Relaxed structures from a DFT study of the etch step (*Ge)2(*GeF)GeF + F(g) → (*Ge)2GeF2 + *GeF• (F• breaking the Ge-Ge dimer bond) on Ge(100)-(2×1), with one F on each dimer atom

They can include metastable forms and reference structures, such as a clean host or a free molecule. Learned potentials proposed many of the starting structures, and made any amorphous part.

A slab (F9Ge56H16), relaxed in r2SCAN+rVV10 with the first 32 atoms held:
81
Lattice="11.3135 0 0 0 11.3135 0 0 0 25" pbc="T T F"
H 3.677 0.849 6.007
H 9.331 0.846 6
H 4.808 1.98 6.007
H 10.467 1.982 6
H 0.846 3.674 6
H 6.505 3.677 6.007
H 1.982 4.811 6
H 7.637 4.808 6.007
H 3.674 6.503 6
H 9.334 6.505 6.007
H 4.811 7.639 6
H 10.465 7.637 6.007
H 0.849 9.334 6.007
H 6.503 9.331 6
H 1.98 10.465 6.007
H 7.639 10.467 6
Ge 2.828 0 6.937
Ge 8.485 0 6.937
Ge 0 2.828 6.937
Ge 5.657 2.828 6.937
Ge 2.828 5.657 6.937
Ge 8.485 5.657 6.937
Ge 0 8.485 6.937
Ge 5.657 8.485 6.937
Ge 1.414 1.414 8.352
Ge 7.071 1.414 8.352
Ge 4.243 4.243 8.352
Ge 9.899 4.243 8.352
Ge 1.414 7.071 8.352
Ge 7.071 7.071 8.352
Ge 4.243 9.899 8.352
Ge 9.899 9.899 8.352
Ge 11.293 0.017 9.764
Ge 2.823 2.842 9.762
Ge 8.498 2.811 9.76
Ge 0.019 5.637 9.763
Ge 5.639 5.676 9.767
Ge 2.842 8.471 9.755
Ge 8.469 8.499 9.763
Ge 5.671 11.297 9.766
Ge 4.252 1.422 11.122
Ge 7.073 4.244 11.107
Ge 9.893 7.065 11.105
Ge 1.414 9.9 11.102
Ge 9.891 1.412 11.235
Ge 1.43 4.24 11.23
Ge 4.254 7.098 11.234
Ge 7.073 9.892 11.235
Ge 5.662 2.85 12.517
Ge 8.453 5.671 12.506
Ge 11.304 8.484 12.482
Ge 2.831 11.309 12.487
Ge 0.015 2.824 12.673
Ge 2.836 5.683 12.688
Ge 5.682 8.463 12.729
Ge 8.47 11.307 12.698
Ge 1.464 1.359 13.999
Ge 7.027 1.471 14.041
Ge 4.3 4.235 14.033
Ge 9.89 4.322 13.977
Ge 1.367 7.143 14.02
Ge 9.921 9.818 14.01
Ge 4.213 9.967 14.027
Ge 7.028 6.898 14.085
Ge 5.133 0.544 15.298
Ge 3.341 2.318 15.287
Ge 8.137 3.272 15.28
Ge 10.803 6.19 15.26
Ge 8.954 7.905 15.265
Ge 2.319 9.024 15.255
Ge 0.509 10.779 15.257
Ge 6.121 4.698 15.701
F 5.463 3.369 16.708
F 2.705 2.711 16.843
F 8.752 2.674 16.786
F 5.575 0.056 16.895
F 11.241 5.71 16.866
F 6.045 5.935 16.905
F 8.619 8.407 16.886
F 2.736 8.569 16.874
F 0.084 11.222 16.873

A slab (F9Ge56H16, net moment 1 μB), relaxed in r2SCAN+rVV10 with the first 32 atoms held:
81
Lattice="11.3135 0 0 0 11.3135 0 0 0 25" pbc="T T F"
H 3.677 0.848 6.007
H 9.331 0.846 6
H 4.808 1.98 6.007
H 10.467 1.982 6
H 0.846 3.674 6
H 6.505 3.677 6.007
H 1.982 4.811 6
H 7.637 4.808 6.007
H 3.674 6.503 6
H 9.334 6.505 6.007
H 4.811 7.639 6
H 10.465 7.637 6.007
H 0.848 9.334 6.007
H 6.503 9.331 6
H 1.98 10.465 6.007
H 7.639 10.467 6
Ge 2.828 0 6.937
Ge 8.485 0 6.937
Ge 0 2.828 6.937
Ge 5.657 2.828 6.937
Ge 2.828 5.657 6.937
Ge 8.485 5.657 6.937
Ge 0 8.485 6.937
Ge 5.657 8.485 6.937
Ge 1.414 1.414 8.352
Ge 7.071 1.414 8.352
Ge 4.243 4.243 8.352
Ge 9.899 4.243 8.352
Ge 1.414 7.071 8.352
Ge 7.071 7.071 8.352
Ge 4.243 9.899 8.352
Ge 9.899 9.899 8.352
Ge 11.295 0.018 9.764
Ge 2.824 2.838 9.761
Ge 8.511 2.802 9.76
Ge 0.005 5.642 9.754
Ge 5.632 5.681 9.754
Ge 2.841 8.472 9.759
Ge 8.475 8.489 9.761
Ge 5.671 11.308 9.754
Ge 4.258 1.419 11.131
Ge 7.069 4.244 11.081
Ge 9.895 7.055 11.131
Ge 1.413 9.9 11.11
Ge 1.401 4.235 11.202
Ge 4.238 7.076 11.234
Ge 7.078 9.912 11.202
Ge 9.902 1.411 11.253
Ge 2.833 -0.001 12.495
Ge 5.688 2.862 12.504
Ge 8.451 5.625 12.504
Ge 0.001 8.48 12.495
Ge 2.788 5.653 12.645
Ge 5.66 8.525 12.645
Ge 0.014 2.836 12.683
Ge 8.477 11.299 12.683
Ge 1.46 1.355 14.022
Ge 7.025 1.47 14.014
Ge 4.22 4.166 13.963
Ge 9.843 4.288 14.015
Ge 1.373 7.122 14.023
Ge 7.147 7.094 13.963
Ge 4.192 9.941 14.023
Ge 9.958 9.853 14.022
Ge 5.144 0.516 15.239
Ge 5.692 5.621 15.216
Ge 10.798 6.169 15.239
Ge 3.345 2.285 15.259
Ge 9.029 7.968 15.259
Ge 2.309 9.004 15.26
Ge 0.528 10.786 15.261
F 9.878 1.435 15.444
Ge 8.608 2.705 15.472
F 6.711 4.603 16.223
F 4.751 6.563 16.322
F 5.615 0.116 16.862
F 2.942 2.767 16.875
F 11.198 5.698 16.862
F 8.546 8.372 16.875
F 2.69 8.624 16.905
F 0.218 11.096 16.936

A slab (F9Ge56H16), relaxed in r2SCAN+rVV10 with the first 32 atoms held:
81
Lattice="11.3135 0 0 0 11.3135 0 0 0 25" pbc="T T F"
H 3.677 0.849 6.007
H 9.331 0.846 6
H 4.808 1.98 6.007
H 10.467 1.982 6
H 0.846 3.674 6
H 6.505 3.677 6.007
H 1.982 4.811 6
H 7.637 4.808 6.007
H 3.674 6.503 6
H 9.334 6.505 6.007
H 4.811 7.639 6
H 10.465 7.637 6.007
H 0.849 9.334 6.007
H 6.503 9.331 6
H 1.98 10.465 6.007
H 7.639 10.467 6
Ge 2.828 0 6.937
Ge 8.485 0 6.937
Ge 0 2.828 6.937
Ge 5.657 2.828 6.937
Ge 2.828 5.657 6.937
Ge 8.485 5.657 6.937
Ge 0 8.485 6.937
Ge 5.657 8.485 6.937
Ge 1.414 1.414 8.352
Ge 7.071 1.414 8.352
Ge 4.243 4.243 8.352
Ge 9.899 4.243 8.352
Ge 1.414 7.071 8.352
Ge 7.071 7.071 8.352
Ge 4.243 9.899 8.352
Ge 9.899 9.899 8.352
Ge 11.297 0.016 9.767
Ge 2.818 2.84 9.773
Ge 8.514 2.799 9.774
Ge 0.005 5.643 9.765
Ge 5.637 5.676 9.759
Ge 2.842 8.471 9.766
Ge 8.474 8.496 9.773
Ge 5.671 11.309 9.765
Ge 4.264 1.426 11.135
Ge 7.07 4.244 11.087
Ge 9.887 7.05 11.135
Ge 1.415 9.898 11.112
Ge 1.383 4.226 11.216
Ge 4.24 7.073 11.23
Ge 7.088 9.931 11.216
Ge 9.911 1.402 11.256
Ge 5.712 2.839 12.53
Ge 8.475 5.601 12.53
Ge 0.001 8.476 12.505
Ge 2.837 11.312 12.505
Ge 8.457 0.028 12.734
Ge 11.285 2.857 12.734
Ge 2.79 5.647 12.659
Ge 5.667 8.524 12.658
Ge 1.456 1.361 14.02
Ge 4.227 4.157 13.96
Ge 1.362 7.101 14.023
Ge 7.156 7.087 13.96
Ge 9.953 9.858 14.021
Ge 4.213 9.951 14.023
Ge 7.159 1.624 14.093
Ge 9.689 4.154 14.094
Ge 5.212 0.559 15.221
Ge 5.682 5.631 15.221
Ge 10.754 6.101 15.221
Ge 3.355 2.278 15.265
Ge 9.036 7.958 15.265
Ge 2.302 9.011 15.279
Ge 0.52 10.793 15.276
F 9.942 1.372 15.399
Ge 8.709 2.604 15.974
F 4.685 6.628 16.23
F 6.646 4.668 16.316
F 5.614 0.129 16.856
F 2.939 2.769 16.876
F 11.185 5.699 16.856
F 8.545 8.374 16.876
F 2.686 8.628 16.92
F 0.232 11.082 16.957
